{"formula": "zincblende gallium(III) phosphide", "sg": "F-43m", "case": "tellurium-vacancy pair (TeP–VGa), charge -1, spin 1/2, about Cs symmetry, nucleus: Ga with 4 P at 2.35 to 2.38 Å, 2.35 Å from the atom with the most spin", "xc": "DD-PBE0 on HSE06 geometries", "remark": "the isotropic part lacks core polarization", "A_iso(⁶⁹Ga) [MHz]": -40.7, "axial hyperfine coupling constant b of ⁶⁹Ga (with A∥ = a + 2b) [MHz]": -1.21}
{"formula": "ordered Hf0.5Zr0.5O2", "sg": "Pc", "case": "magnesium-vacancy pair (MgHf–VO), at an O site coordinated by 2 Hf and 1 Zr (mean distance 2.11 Å), magnetic moment 1 μB in charge state -1 and 0 μB in charge state -2, metastable configuration in charge state -2", "xc": "HISS", "remark": "the host also self-traps holes; such values missed their lab check", "free-to-bound emission linewidth at 0 K (hole capture in charge state -2) [eV]": 0.52}
{"formula": "wurtzite gallium(III) nitride", "sg": "P63mc", "case": "manganese-beryllium pair (Mn(Ga)–Be(i)), q = +2, S = 2, approx. Cs point group", "xc": "HSE06", "spin population summed over all Be atoms [electrons]": 0.01, "spin population summed over all Ga atoms [electrons]": 0.09, "spin population summed over all Mn atoms [electrons]": 3.89, "spin population summed over all N atoms [electrons]": 0.01}
{"formula": "O3 adsorbate on a clean NiO(100) substrate", "case": "molecular adsorption, coverage 0.73 nm⁻²", "xc": "rev-vdW-DF2//r²SCAN+rVV10", "remark": "not checked against measurements; the gap nearly closes, so it's sensitive to the cell and method; no Hubbard U", "binding energy to the surface (negative if bound) [eV]": -2.27}
{"formula": "cubic yttrium(III) oxide", "case": "germanium-germanium pair (GeY–GeY), charge -1, spin 1/2, on the Y site with 6 O at a mean 2.28 Å and the Y site with 6 O at a mean 2.28 Å, about C1 symmetry, nucleus: Y with 6 O at 2.22 to 2.32 Å, 3.83 Å from the atom with the most spin", "xc": "HSE06", "remark": "this charge is never the stable one; the isotropic part lacks core polarization", "⁸⁹Y isotropic hyperfine coupling constant [MHz]": -10.7, "Y-89 axial HFCC b (A∥ = a_iso + 2b) [MHz]": -1.16}
{"formula": "ligand-elimination step Ir(CH2CHCH2)* + O* → Ir* + CH2CH(CH2)O* on Ir(100)", "xc": "RPBE//rev-vdW-DF2", "remark": "this method puts whole depositions too far uphill", "energy of reaction with all species adsorbed separately [eV]": 0.35}
{"formula": "a single Ta adatom at a B step (with a triangular microfacet) of Zn(0001)", "xc": "PBEsol", "remark": "the same calculation in r2SCAN+rVV10 missed its lab check on barriers", "upper-terrace diffusion barrier (hopping) [eV]": 1.082}
{"formula": "hydroxylated anatase TiO2(001), with 4.7 terminal OH per nm²", "case": "surface Ti atom (bonded to 5 O and H; 1.7 Å below the adsorbate-free surface's top heavy atom) beside intact adsorbed SiH2Cl2, coverage 0.78 per nm²", "xc": "r²SCAN ΔSCF on r²SCAN+rVV10 geometries", "remark": "its lab check passed, but had no case like this; the real surface's full reconstruction is left out; partly dissociated, with a bond stretched by over 18%; less sure for a transition metal in a compound", "Ti 2p3/2 binding energy shift relative to the substrate peak [eV]": 0.06, "Ti 2p3/2 XPS shift due to initial-state effects, measured from the substrate's own peak [eV]": -0.03, "final-state contribution to the Ti 2p3/2 core-level shift relative to the substrate peak [eV]": 0.09}